Calculated properties

We ran r²SCAN+rVV10 on a free-standing (111) film of 5 cation layers cut from polar orthorhombic (Pca21) ZrO2 (polar axis c, with 4 HF taken up on each face per 46 Å² cell) (remark: not checked against measurements; includes the effect of the field from its faces' net charge) and found that its excess stress per face along the cell's 7.17 Å edge (positive if tensile) is -1.34 N/m, its excess stress per face perpendicular to the cell's 7.17 Å edge (positive if tensile) is 0.26 N/m and its magnitude of the shear excess stress per face along the cell's 7.17 Å edge is 0.24 N/m.